formula; space group; case; method; result
WSe3; P6/mmm; -; r²SCAN; electronic DOS in a window of about ±0.4 eV centered on the Fermi energy 0.701 states/eV per atom
Ni₃CoSi₈; Cmmm; -; r²SCAN; electronic DOS in a window of about ±0.4 eV centered on the Fermi energy 0.186 states/eV per atom
NiCu₃Sb₃As₅; Pm; -; PBEsol; electronic DOS in a window of about ±0.4 eV centered on the Fermi energy 0.441 states/eV per atom
La3Mo2N3O4; I-4m2; -; PBEsol; electronic DOS in a window of about ±0.4 eV centered on the Fermi energy 0.270 states/eV per atom
SnTe2; Fd-3m; -; SCAN; electronic DOS in a window of about ±0.4 eV centered on the Fermi energy 0.603 states/eV per atom
Nb₂HfC₃; C2/m; -; PBE; "electronic DOS in a window of about ±0.4 eV centered on the Fermi energy 0.317 states/eV per atom; energy measured from that of the C2/m ordering with an unlike-pair fraction of 44% 3.009 meV atom⁻¹"
Mo₂W₂SeTe₇; Pm; -; rVV10; electronic DOS in a window of about ±0.4 eV centered on the Fermi energy 0.316 states/eV per atom
Ge₂C; P3m1; under 6 GPa; WC; electronic DOS in a window of about ±0.4 eV centered on the Fermi energy 0.143 states/eV per atom
TiVMo2N4; P-6m2; +2.25% shear strain between [11-20] and [0001]; PBE; electronic DOS in a window of about ±0.4 eV centered on the Fermi energy 0.367 states/eV per atom
Ti₂ZrHf₃N₆; C2/m; -; PBEsol; electronic DOS in a window of about ±0.4 eV centered on the Fermi energy 0.378 states/eV per atom
AlB₅As₆; Amm2; -; revPBE; electronic DOS in a window of about ±0.4 eV centered on the Fermi energy 0.058 states/eV per atom
Hf₂S₂SeTe; Cm; -; rev-vdW-DF2; electronic DOS in a window of about ±0.4 eV centered on the Fermi energy 0.185 states/eV per atom
Au10InBi; C2; -1.5% biaxial strain in the (100) plane, other dimensions held; PBEsol; "electronic DOS in a window of about ±0.4 eV centered on the Fermi energy 0.284 states/eV per atom; E(ε) − E(0) 8.622 meV atom⁻¹; average in-plane normal stress (+ tensile, − compressive) -5.084 GPa"
Ge₃Si₅C₅Sn₃; P3m1; under uniaxial strain of -1% in the [11̄00] direction; revTPSS; electronic DOS in a window of about ±0.4 eV centered on the Fermi energy 0.170 states/eV per atom
spinel ZnCr2S4; Fd-3m; on the lattice of ZnAl2S4; PBEsol; "electronic DOS in a window of about ±0.4 eV centered on the Fermi energy 0.203 states/eV per atom; spin polarisation near the Fermi level 90.62 %; maximum site-projected spin moment 2.868 μB"
TiW₂HfO₈; Pmmm; -1.6% biaxial strain parallel to (010); LAK; electronic DOS in a window of about ±0.4 eV centered on the Fermi energy 0.549 states/eV per atom